Calculations on MgK2SiSe4 (space group I-42m) with PBEsol (remark: without LO-TO splitting) yield a highest-frequency Γ mode without LO–TO splitting of 432 cm^-1.
Calculations on Ba3Zn2Sn4 (space group C2/m) with SevenNet-l3i5 (machine-learned potential) (remark: without LO-TO splitting) yield a highest-frequency Γ mode without LO–TO splitting of 164 cm^-1.
With PBEsol, we obtain for Ti4CuTe8 (space group F-43m) (remark: without LO-TO splitting) a highest-frequency Γ mode without LO–TO splitting of 261 cm^-1.
With MACE-MPA-0 (machine-learned potential), we obtain for ScMo5 (space group C2/m) (remark: without LO-TO splitting) a highest-frequency Γ mode without LO–TO splitting of 268 cm^-1.
With PET-OMat-S (machine-learned potential), we obtain for Ti2FePtNi4Pd4 (space group P1) (remark: without LO-TO splitting) a highest-frequency Γ mode without LO–TO splitting of 256 cm^-1.
With PET-MAD-S 1.6 (machine-learned potential), we obtain for Ta4AuC2As (space group P-6m2) (remark: without LO-TO splitting) a highest-frequency Γ mode without LO–TO splitting of 606 cm^-1.
Calculations on Pu2O2S (space group P-3m1) with r2SCAN (remark: without LO-TO splitting) yield a highest-frequency Γ mode without LO–TO splitting of 407 cm^-1.
Calculations on Pt2TeSe6 (space group P-31m) with optB88-vdW (remark: doubtful: it relaxed to a cell whose proportions differ from the given one's by over 8%; without LO-TO splitting) yield a highest-frequency Γ mode without LO–TO splitting of 203 cm^-1.
Calculations on BaCu2S2 (space group I4/mmm) (+1.5% [110] uniaxial strain, lateral dimensions fixed) with r2SCAN (remark: doubtful: the differences between the cells may be largely numerical noise or rounding; without LO-TO splitting) yield a highest-frequency Γ mode without LO–TO splitting of 292 cm^-1.
With LDA, we obtain for Ta2MnFeIr2Al2 (space group P-4m2) (remark: without LO-TO splitting) a highest-frequency Γ mode without LO–TO splitting of 351 cm^-1.
Calculations on CsPbInCl6 (space group P312) with MACE-MPA-0 (machine-learned potential) (remark: without LO-TO splitting) yield a highest-frequency Γ mode without LO–TO splitting of 252 cm^-1.
With rVV10, we obtain for α-tetrathiafulvalene (C6H4S4) (at 4 gigapascals) (remark: without LO-TO splitting) a highest-frequency Γ mode without LO–TO splitting of 3169 cm^-1.